Simulation summary

According to r²SCAN and r²SCAN+rVV10, potassium monophosphide (KP) (P2₁2₁2₁) (remark: signs depend on the cell's orientation) has an electronic contribution to the electro-optic coefficient r41 of 0.59 pm/V, an electronic contribution to the electro-optic coefficient r63 of 0.35 pm/V and an electronic contribution to the electro-optic coefficient r52 of 0.35 pm/V.
According to r2SCAN, AgBaO₉P₃ (P2₁2₁2₁) (remark: signs depend on the cell's orientation) has an electronic contribution to the electro-optic coefficient r41 of -0.06 pm/V, an electronic contribution to the electro-optic coefficient r52 of -0.06 pm/V and an electronic contribution to the electro-optic coefficient r63 of -0.06 pm/V.
According to r²SCAN and r²SCAN+rVV10, molybdenum sulfoselenide (MoSeS) (P6̄m2) (remark: signs depend on the cell's orientation) has an electronic contribution to the electro-optic coefficient r22 of 0.18 pm/V.
At the r²SCAN and r²SCAN+rVV10 level, BaOTeZn (P6₃mc) (remark: signs depend on the cell's orientation) shows an electronic contribution to the electro-optic coefficient r33 of -2.38 pm/V, an electronic contribution to the electro-optic coefficient r13 of 0.17 pm/V and an electronic contribution to the electro-optic coefficient r51 of 0.24 pm/V.
According to r2SCAN, P₂PtSi₃ (P1) (remark: signs depend on the cell's orientation) has an electronic contribution to the electro-optic coefficient r12 of 1.26 pm/V, an electronic contribution to the electro-optic coefficient r61 of 1.14 pm/V, an electronic contribution to the electro-optic coefficient r21 of 0.61 pm/V, an electronic contribution to the electro-optic coefficient r41 of -0.49 pm/V, an electronic contribution to the electro-optic coefficient r52 of -0.53 pm/V and an electronic contribution to the electro-optic coefficient r62 of 0.60 pm/V.
At the r²SCAN and r²SCAN+rVV10 level, Tl2HgSnSe4 (I-42m) (remark: signs depend on the cell's orientation) shows an electronic contribution to the electro-optic coefficient r63 of 1.07 pm/V and an electronic contribution to the electro-optic coefficient r41 of 0.92 pm/V.
At the r2SCAN level, bikitaite (LiAlSi₂O₆·H₂O) (P1) (remark: signs depend on the cell's orientation) shows an electronic contribution to the electro-optic coefficient r11 of 0.30 pm/V, an electronic contribution to the electro-optic coefficient r53 of -0.09 pm/V, an electronic contribution to the electro-optic coefficient r31 of -0.09 pm/V, an electronic contribution to the electro-optic coefficient r63 of -0.01 pm/V, an electronic contribution to the electro-optic coefficient r23 of 0.08 pm/V and an electronic contribution to the electro-optic coefficient r41 of -0.01 pm/V.
According to r²SCAN and r²SCAN+rVV10, GaSiAsSe (P3m1) (remark: signs depend on the cell's orientation) has an electronic contribution to the electro-optic coefficient r51 of -0.23 pm/V, an electronic contribution to the electro-optic coefficient r13 of -0.16 pm/V, an electronic contribution to the electro-optic coefficient r22 of -0.19 pm/V and an electronic contribution to the electro-optic coefficient r33 of 0.67 pm/V.
According to r2SCAN, LiNb3O8 (Cm) (remark: signs depend on the cell's orientation) has an electronic contribution to the electro-optic coefficient r62 of -0.65 pm/V, an electronic contribution to the electro-optic coefficient r42 of 0.24 pm/V, an electronic contribution to the electro-optic coefficient r11 of -0.98 pm/V, an electronic contribution to the electro-optic coefficient r33 of -0.31 pm/V, an electronic contribution to the electro-optic coefficient r51 of -0.22 pm/V and an electronic contribution to the electro-optic coefficient r21 of -0.56 pm/V.
According to r2SCAN, MgS₄Y₂ (Cmc2₁) (remark: signs depend on the cell's orientation) has an electronic contribution to the electro-optic coefficient r13 of -0.69 pm/V, an electronic contribution to the electro-optic coefficient r33 of 0.18 pm/V, an electronic contribution to the electro-optic coefficient r51 of -0.73 pm/V, an electronic contribution to the electro-optic coefficient r42 of 0.13 pm/V and an electronic contribution to the electro-optic coefficient r23 of 0.13 pm/V.
According to r2SCAN, ordered Hf₀.₅Zr₀.₅O₂ (I4₁md) (remark: signs depend on the cell's orientation) has an electronic contribution to the electro-optic coefficient r13 of 0.00 pm/V, an electronic contribution to the electro-optic coefficient r51 of 0.00 pm/V and an electronic contribution to the electro-optic coefficient r33 of -0.01 pm/V.
At the r2SCAN level, barium indium oxide (Ba₂In₂O₅) (Ima2) (remark: signs depend on the cell's orientation) shows an electronic contribution to the electro-optic coefficient r33 of 0.18 pm/V, an electronic contribution to the electro-optic coefficient r13 of 0.44 pm/V, an electronic contribution to the electro-optic coefficient r51 of 0.48 pm/V, an electronic contribution to the electro-optic coefficient r23 of 0.11 pm/V and an electronic contribution to the electro-optic coefficient r42 of 0.12 pm/V.
At the r2SCAN level, silver thioaluminate (AgAlS₂) (Pna2₁) (remark: signs depend on the cell's orientation) shows an electronic contribution to the electro-optic coefficient r33 of 0.65 pm/V, an electronic contribution to the electro-optic coefficient r42 of -0.25 pm/V, an electronic contribution to the electro-optic coefficient r23 of -0.26 pm/V, an electronic contribution to the electro-optic coefficient r51 of -0.19 pm/V and an electronic contribution to the electro-optic coefficient r13 of -0.20 pm/V.
According to r²SCAN and r²SCAN+rVV10, BeHgTe₂ (P4̄m2) (remark: signs depend on the cell's orientation) has an electronic contribution to the electro-optic coefficient r51 of 3.44 pm/V and an electronic contribution to the electro-optic coefficient r13 of 3.59 pm/V.
According to r²SCAN and r²SCAN+rVV10, ZnAl2Te2Se2 (P1) (remark: signs depend on the cell's orientation) has an electronic contribution to the electro-optic coefficient r52 of -2.39 pm/V, an electronic contribution to the electro-optic coefficient r41 of -2.35 pm/V, an electronic contribution to the electro-optic coefficient r63 of -2.43 pm/V, an electronic contribution to the electro-optic coefficient r22 of -0.44 pm/V, an electronic contribution to the electro-optic coefficient r43 of -0.42 pm/V and an electronic contribution to the electro-optic coefficient r53 of -0.26 pm/V.
At the r2SCAN level, GeO₆ScTa (P4₂nm) (remark: signs depend on the cell's orientation) shows an electronic contribution to the electro-optic coefficient r33 of 0.77 pm/V, an electronic contribution to the electro-optic coefficient r13 of 0.26 pm/V and an electronic contribution to the electro-optic coefficient r51 of 0.23 pm/V.